We ran HSE06 hybrid DFT on platinum in an interstitial position (Ptᵢ) in quartz (SiO₂) in P3₂21 (spin magnetic moments of 1 and 0 μB in charge states -1 and -2, respectively, metastable in charge state -1) (remark: one charge is never the lowest (negative U)) and found that its double acceptor level (-2/-1) above E_v is 4.40 eV and its double acceptor level (-2/-1) below E_c is 3.42 eV.

We ran r2SCAN+rVV10 with spin–orbit coupling on Mo-site Si in free-standing 2H-MoSe₂ single layer (remark: such values missed their lab check) and found that its donor level (0/+1) above E_v is -0.16 eV, its donor level (0/+1) below E_c is 1.62 eV, its position of the +1/0 defect transition level relative to E_vac is -5.64 eV, its acceptor level (-1/0) above E_v is 0.85 eV, its acceptor level (-1/0) below E_c is 0.61 eV and its position of the 0/-1 defect transition level relative to E_vac is -4.63 eV.